DFT results

HfZrO4 (space group Pc), complex formed by an interstitial H atom and interstitial O, polar orthorhombic phase, Hf and Zr in alternate (001) planes, charge -3, atom: Zr with 1 H at 1.93 Å and 8 O at 2.06 to 2.76 Å, 1.9 Å from the defect by r2SCAN ΔSCF (remark: such values missed their lab check, which had only other elements) => Zr 3d core-electron binding energy shift (ΔCEBE) relative to the pristine lattice -0.79 eV, initial-state Zr 3d binding-energy shift with respect to the pristine crystal -0.55 eV, core-hole screening component of the zirconium 3d XPS chemical shift vs. the defect-free crystal -0.24 eV
orthorhombic Hf0.5Zr0.5O2(100) film on an amorphous SiO2 substrate, Zr atom (bonded to 7 O at 2.03 to 2.50 Å; 3.0 Å from the defect's centre; 3.6 Å into the orthorhombic Hf0.5Zr0.5O2 from the interface) at interstitial H (charge +1; 4.0 Å into the orthorhombic Hf0.5Zr0.5O2 from the interface) in a stack by r2SCAN ΔSCF on HSE06 geometries (remark: atoms' shifts narrowly missed their lab check; one small model of the interface; the alloy is an ordered stand-in) => XPS binding-energy shift of Zr 3d from the same atom's defect-free value 0.18 eV
zircon (ZrSiO4), Zr vacancy, charge -2, atom: Zr with 7 O at 1.96 to 2.24 Å, 3.6 Å from the defect by PBEsol ΔSCF on r2SCAN geometries (remark: such values missed their lab check, which had only other elements) => Zr 3d core-electron binding energy shift (ΔCEBE) relative to the pristine lattice -0.66 eV
monoclinic ZrO2 (space group P21/c), interstitial H next to interstitial O, charge +1, on the O site with 3 Zr at 2.05 to 2.16 Å, atom: Zr with 8 O at 2.08 to 2.29 Å, 2.2 Å from the defect by r2SCAN ΔSCF (remark: such values missed their lab check, which had only other elements) => Zr 3d core-electron binding energy shift (ΔCEBE) relative to the pristine lattice 0.39 eV, initial-state Zr 3d binding-energy shift with respect to the pristine crystal 0.42 eV, core-hole screening component of the zirconium 3d XPS chemical shift vs. the defect-free crystal -0.03 eV
monoclinic ZrO2(010) between TiN(001) electrodes with 5.5 more O per nm², Zr atom (bonded to 8 O at 2.07 to 2.50 Å; 4.0 Å from the defect's centre; 3.1 Å into the monoclinic ZrO2(010) from the electrode's outer plane) at C on O's site (0.8 Å outside the electrode's outer plane) in a stack by r2SCAN ΔSCF (remark: atoms' shifts narrowly missed their lab check; one small model of the interface; includes a wider rearrangement of the stack; atoms move off their sites; without the defect, a final state screened by an electron from the metal, up to 1 eV under the poorly screened one; a final state screened by an electron from the metal, up to 1 eV under the poorly screened one) => XPS binding-energy shift of Zr 3d from the same atom's defect-free value 0.15 eV
low quartz (SiO2), complex formed by C substituting for Si and Zr substituting for Si, charge 0, atom: Zr with 4 O at 1.93 to 1.97 Å, part of the defect by HSE06 ΔSCF on r2SCAN geometries (remark: such values missed their lab check, which had only other elements) => Zr 3d XPS chemical shift vs. Zr on the Si site (q = 0) 0.20 eV
Hf0.5Zr0.5O2/SiO2 on Si(001), Zr atom (bonded to 6 O at 1.98 to 2.39 Å; 3.7 Å into the amorphous Hf0.5Zr0.5O2 from the SiO2/Hf0.5Zr0.5O2 interface nearest the channel's lower face) in a stack by PBEsol ΔSCF on HSE06 geometries (remark: atoms' shifts narrowly missed their lab check; one small model of the interface; a final state kept from drawing electrons into an empty level) => ΔEB(Zr 3d) referenced to the average line position inside the a-Hf0.5Zr0.5O2 layer -0.23 eV, initial-state shift ΔEB of the Zr 3d level relative to its mean in the interior of the amorphous Hf0.5Zr0.5O2 -0.25 eV, ΔBE(Zr 3d) from final-state screening (vs. a-Hf0.5Zr0.5O2 interior average) 0.02 eV